{"formula": "near-interfacial V_O defect with one Se atom added, a-SiO2 on a-InGaZnO4, model #2", "case": "at a depth of 0.5 Å in amorphous InGaZnO4 from interface 1", "xc": "r2SCAN", "remark": "one site in one model; includes a wider rearrangement of the stack; a lower structure may be missing; the defect moves or rebonds away from this site; not checked against measurements", "energy released on binding a free Se atom, with the defect in charge state +2 both before and after [eV]": 2.34, "binding energy of Se relative to a free Se atom (positive if bound), Fermi level at the VBM of amorphous InGaZnO4 [eV]": 2.34, "binding energy with respect to atomic Se (positive = exothermic binding) at E_F = E_V + E_g/2 of amorphous InGaZnO4 [eV]": 2.34}